First-principles data

LaO4Sr(100) slab (Cm), O termination above Sr
functional: DFT (r2SCAN)
work function: 3.55 eV

ErPdSn(10-10) slab (P-62m), ErPdSn termination above Sn
functional: DFT (r2SCAN)
work function: 4.02 eV

CoGdSi3(101) slab (I4mm), Gd termination above Si
functional: DFT (r2SCAN)
work function: 2.49 eV

CuNiScSi2(001) slab (I-4m2), Sc termination above Si
functional: DFT (r2SCAN)
work function: 3.07 eV

Ba3Bi2O7 (I4/mmm), (103) surface, ending in O over Ba and BiO
functional: DFT (r2SCAN)
work function: 2.86 eV

Al3CoNiPdZr3(10-10) slab (P-6), Al termination above Pd
functional: DFT (r2SCAN)
work function: 4.51 eV

CuGeZr(001) slab (Pnma), Cu termination above Ge
functional: DFT (r2SCAN)
work function: 4.51 eV

Al8ScY3(10-11) slab (R3m), half a layer of Al termination above Y, 3 Al, Y, Al and Sc
functional: DFT (r2SCAN)
work function: 3.58 eV

B4Fe3Mn(010) slab (Pmm2), Fe2B2 termination above MnFeB2
functional: DFT (r2SCAN)
work function: 4.52 eV

lacunar spinel AlMo4S8(311) slab (F-43m), S termination above S, Al (out of AlMo) and 2 Mo
functional: DFT (r2SCAN)
work function: 5.34 eV

Fe2PtRh(001) slab (P4/mmm), 2 Fe termination above RhPt
functional: DFT (r2SCAN)
work function: 4.44 eV

AsS4Sc5(105) slab (Immm), AsS4Sc5 termination above AsS4Sc5
functional: DFT (r2SCAN)
work function: 2.90 eV